DFT results

At the DFT-PBEsol level, rhombohedral gallium aluminum sulfide (Ga3AlS6) (space group R3, rhombohedral) shows an elastic-constant Debye temperature T_D of 388.5 K.

At the DFT-PBE level, cubic intermetallic TaCo3 (space group Pm-3m, cubic) (with the lattice vectors of TaRu3) shows an elastic-constant Debye temperature T_D of 301.8 K.

According to DFT-PBE, rhombohedral PbMgSeTe (space group R3m, rhombohedral) has an elastic-constant Debye temperature T_D of 207.3 K.

At the DFT-PBE level, AlB2-type MgB2 (space group P6/mmm) shows an elastic-constant Debye temperature T_D of 1025 K. Measurements on it find a Debye temperature of 920 K (calorimetric, effective value from 300 K specific heat).

At the PET-MAD-S 1.6 (machine-learned potential) level, orthorhombic In3AlP2Sb2 (space group Amm2, orthorhombic) shows an elastic-constant Debye temperature T_D of 249.6 K.

At the DFT-PBE level, In2GaP3 (space group I-4m2) shows an elastic-constant Debye temperature T_D of 325.3 K.

At the DFT (r2SCAN) level, Sc3AlN4 (space group R-3m) shows an elastic-constant Debye temperature T_D of 913.8 K.

At the DFT (r2SCAN) level, trigonal gallium aluminum antimonide (GaAlSb2) (space group P3m1, trigonal) shows an elastic-constant Debye temperature T_D of 280.5 K.